Computed values

According to PBEsol, LaY4AlO9 [Cm] has a formation energy of -3.51 eV per atom.
According to rev-vdW-DF2, NbS2 (niobium disulphide) [R3m] has a formation energy of -1.21 eV per atom. Measurements on NbS2 (phase not stated) find a formation enthalpy of -356 kJ/mol (298.15 K).
At the SG4 level, BeCd3S2Te2 [R3m] shows a formation energy of -0.42 eV per atom.
According to PBEsol, Ga5N2P2As [C2] (C2-type ordering) (remark: doubtful: it relaxed to a cell whose proportions differ from the given one's by over 8%) has a formation energy of -0.28 eV per atom.
At the SevenNet-0 (machine-learned potential) level, Ti3Ir2NiIn2Si [Amm2] (Pm-ordered, unlike-pair fraction 55%) shows a formation energy of -0.61 eV per atom.
At the r2SCAN level, Sc3CoGa3Ge2 [P-62m] shows a formation energy of -0.72 eV per atom.
At the vdW-DF2 level, LiSr2CuO4 [P4/mmm] shows a formation energy of -2.33 eV per atom.
At the optB88-vdW level, ScCo2Ga4 [R-3m] (remark: doubtful: it includes the strain energy of another functional's geometry) shows a formation energy of -0.34 eV per atom.
According to RPA@r²SCAN, Au2Si [Fm-3m] has a formation energy of 0.17 eV per atom.
According to r2SCAN, PbSnMgSe3 [P2_1/m] has a formation energy of -0.77 eV per atom.
According to LDA, A15 Ti3Ir [Pm-3n] (remark: doubtful: it includes the strain energy of another functional's geometry) has a formation energy of -0.58 eV per atom.
At the r2SCAN level, LaNi2Al2 [P4/nmm] shows a formation energy of -0.54 eV per atom.
At the PBEsol level, YGaSe3 [Pnma] shows a formation energy of -1.13 eV per atom.
At the r2SCAN level, Os4Si3Ge3 [C222] shows a formation energy of -0.22 eV per atom.
According to SOGGA, Mn6CoNi3 [P4mm] (remark: doubtful: it includes the strain energy of another functional's geometry) has a formation energy of 0.02 eV per atom.
At the PBEsol level, YCuC [P4_2/mmc] shows a formation energy of -0.21 eV per atom.